Task: estimate the DFT-r2SCAN result for TlSe-type In₀.₅Ga₀.₅Se in #140 ((001)-plane biaxial strain: +3.6%).
Answer: average volume per atom 27.7 Å3/atom

Q: What does mTASK give for rhombohedral NaRuO₃ in #167 (remark: not the ground state; doubtful)?
A: The largest atomic spin magnetic moment is 1.760 μ_B.

Task: estimate the DFT-HSE06 result for trigonal Fe₂N in #162.
Answer: calculated bandgap energy 0.00 eV

Q: What does GLLB-SC give for NiAs-type BaO in #194 (under an applied pressure of 12 GPa) (remark: doubtful)?
A: The direction-averaged hole mass mh (harmonic mean) is 0.939 mₑ.